At the hybrid DFT (HSE06) level, ordered Sr1.5Ca0.5Cu (P4/mmm) shows a density of states N(E) averaged over approximately E_F ± 0.2 eV of 0.837 states/eV per atom, a G_H of 10.47 GPa, an aggregate Young's modulus Y (VRH) of 26.63 GPa, an elastic modulus C11 of 44.56 GPa, an elastic modulus C12 of 4.19 GPa and an elastic modulus C13 of 9.92 GPa. According to DFT (LDA), Ti2Rh4SiGe (Cmmm) (-0.75% (001) biaxial strain) has a density of states N(E) averaged over approximately E_F ± 0.2 eV of 0.509 states/eV per atom. According to HISS, BaSbAs (P2_1/m) (remark: doubtful) has a density of states N(E) averaged over approximately E_F ± 0.2 eV of 0.231 states/eV per atom. At the vdW-DF3-opt2 level, LaNiSn (P4/nmm) shows a density of states N(E) averaged over approximately E_F ± 0.2 eV of 0.635 states/eV per atom. According to DFT (LDA), ordered ScP0.25Sb0.75 (Cmmm) has a density of states N(E) averaged over approximately E_F ± 0.2 eV of 0.194 states/eV per atom. At the DFT (PBEsol) level, Hf4FeNi (P4/mmm) (lattice fixed to that of Ti4FeNi) shows a density of states N(E) averaged over approximately E_F ± 0.2 eV of 0.809 states/eV per atom. At the DFT (r2SCAN) level, Ta3Mn (P4/mmm) shows a density of states N(E) averaged over approximately E_F ± 0.2 eV of 1.002 states/eV per atom, an avg. Fermi velocity v_F of 4.500 10⁵ m/s, a G_H of 51.45 GPa, an aggregate Young's modulus Y (VRH) of 143.0 GPa, an elastic modulus C11 of 272.6 GPa and an elastic modulus C12 of 208.8 GPa. According to WC, TiCuCoAl (F-43m) (lattice fixed to that of TiIrCoAl) has a density of states N(E) averaged over approximately E_F ± 0.2 eV of 0.922 states/eV per atom, an avg. Fermi velocity v_F of 2.422 10⁵ m/s and a largest on-site spin moment of 0.000 μ_B. According to SCAN, TaCuGaAl (Pmmm) has a density of states N(E) averaged over approximately E_F ± 0.2 eV of 0.232 states/eV per atom and an avg. Fermi velocity v_F of 7.026 10⁵ m/s. At the r²SCAN+rVV10 level, Ti3Au2NiGaAl2 (Amm2) shows a density of states N(E) averaged over approximately E_F ± 0.2 eV of 0.692 states/eV per atom. At the mBEEF level, Cu3SnTe4 (I-42m) shows a density of states N(E) averaged over approximately E_F ± 0.2 eV of 0.428 states/eV per atom. At the DFT (r2SCAN) level, La2PdAl6 (P-3m1) shows a density of states N(E) averaged over approximately E_F ± 0.2 eV of 0.556 states/eV per atom. According to r²SCAN+D3(BJ), Pt5Pd (Cmmm) has a density of states N(E) averaged over approximately E_F ± 0.2 eV of 1.680 states/eV per atom. At the DFT (PBEsol) level, Nb5Hf (C2/m) (-0.5% uniaxial strain along [100]) shows a density of states N(E) averaged over approximately E_F ± 0.2 eV of 1.533 states/eV per atom, a strain energy of 0.094 meV atom⁻¹ and a uniaxial stress (+ tensile, − compressive) of -0.322 GPa. According to r²SCAN+D3(BJ), LiO8 (Cm) (under 3 GPa pressure) has a density of states N(E) averaged over approximately E_F ± 0.2 eV of 0.253 states/eV per atom. According to hybrid DFT (HSE06), LaPtGe3 (I4mm) (ε_[001] = +1.5%, uniaxial) has a density of states N(E) averaged over approximately E_F ± 0.2 eV of 0.190 states/eV per atom, a strain energy of 1.674 meV atom⁻¹ and a uniaxial stress (+ tensile, − compressive) of 1.722 GPa. At the DFT (PBEsol) level, LaAg2Al2 (I4/mmm) (-1.5% biaxial strain in the (110) plane) shows a density of states N(E) averaged over approximately E_F ± 0.2 eV of 0.605 states/eV per atom, a strain energy of 3.191 meV atom⁻¹ and a mean in-plane stress (negative in compression) of -1.708 GPa. According to DFT (r2SCAN), HfTaSi (Ima2) (on the lattice of HfZrSi) has a density of states N(E) averaged over approximately E_F ± 0.2 eV of 0.552 states/eV per atom. According to vdW-DF3-opt1, Pt2Cu2AsPS4 (Cm) has a density of states N(E) averaged over approximately E_F ± 0.2 eV of 0.091 states/eV per atom. At the GAM level, NbIrZn (P-6m2) shows a density of states N(E) averaged over approximately E_F ± 0.2 eV of 0.735 states/eV per atom, an avg. Fermi velocity v_F of 4.295 10⁵ m/s, an orientationally averaged unscreened plasma frequency of 5.316 eV, a basal-plane Drude plasma energy ħω_p of 4.999 eV, a Drude plasma energy ħω_p along the c axis of 5.899 eV and a direction-averaged resistivity scaling figure of merit (ρ_0λ) of 9.102 10⁻¹⁶ Ω m². At the WC level, Ru2CoAl3 (P4/mmm) shows a density of states N(E) averaged over approximately E_F ± 0.2 eV of 0.684 states/eV per atom. At the mBEEF level, SrYIr4 (F-43m) shows a density of states N(E) averaged over approximately E_F ± 0.2 eV of 0.914 states/eV per atom. At the hybrid DFT (HSE06) level, Cu4Si (I4/m) shows a density of states N(E) averaged over approximately E_F ± 0.2 eV of 0.177 states/eV per atom, a G_H of 45.99 GPa, an aggregate Young's modulus Y (VRH) of 124.2 GPa, an elastic modulus C11 of 191.3 GPa, an elastic modulus C12 of 116.4 GPa and an elastic modulus C13 of 115.4 GPa. According to r²SCAN+SOC, TiTaMo4 (Cmmm) has a density of states N(E) averaged over approximately E_F ± 0.2 eV of 0.560 states/eV per atom.